First-principles data

cassiterite (O2Sn), Pt(Sn) center, charge +1, spin 1/2, about D2h symmetry, nucleus: Sn with 6 O at 2.06 to 2.08 Å, 3.2 Å from the atom with the most spin, mean of 2 alike
functional: PBEsol on HSE06 geometries
remark: the isotropic part lacks core polarization
isotropic ¹¹⁹Sn hyperfine coupling a: 40.6 MHz
axial ¹¹⁹Sn hyperfine coupling b (A∥ = a + 2b): 0.26 MHz